DFT results

C2SiTi in P63mc was studied in PBEsol, where its mh* (harmonic average over directions) equals 0.718 m0, its Voigt–Reuss–Hill shear modulus equals 75.59 GPa, its polycrystalline Young's modulus (Hill) equals 199.8 GPa, its C11 equals 343.2 GPa and its C12 equals 126.8 GPa.
Within PBE, Al6P5N in P31m is found to have a mh* (harmonic average over directions) of 0.431 m0.
Within PBEsol, HfO6Sr2Zr in I4/m (remark: doubtful) is found to have a mh* (harmonic average over directions) of 2.323 m0.
A sheet of GaTeCl in Pnnm (2 layers) was studied in r2SCAN+D3(BJ)-ATM, where its mh* (harmonic average over directions) equals 0.322 m0.
Al3Ga2AsSb4 in Cm was studied in r2SCAN, where its mh* (harmonic average over directions) equals 0.153 m0 and its E_mix (ref. Ga5AsSb4 and Al5AsSb4, both Cm) equals 6.548 meV per atom.
Within PBE+D3(BJ), a sheet of GaS in P-6m2 (1 layer) is found to have a mh* (harmonic average over directions) of 3.594 m0.
Within PBEsol, CdO4SnZn in Imma (remark: doubtful: the gap is so narrow that the bands may be inverted) is found to have a mh* (harmonic average over directions) of 1.595 m0.
Within WC, TaNb3O10 in P1 is found to have a mh* (harmonic average over directions) of 4.118 m0.
Within SCAN, NaLiTaNbO6 in R3 is found to have a mh* (harmonic average over directions) of 2.803 m0.
Al4As5Ga in Imm2 was studied in PBE, where its mh* (harmonic average over directions) equals 0.194 m0.
Cl4H2Mg3 in I4/mmm was studied in PBEsol, where its mh* (harmonic average over directions) equals 0.876 m0, its Voigt–Reuss–Hill shear modulus equals 15.02 GPa, its polycrystalline Young's modulus (Hill) equals 37.86 GPa, its C11 equals 54.04 GPa and its C12 equals 19.94 GPa.
GeO8SiSn2 in C2/m was studied in LDA, where its mh* (harmonic average over directions) equals 1.318 m0.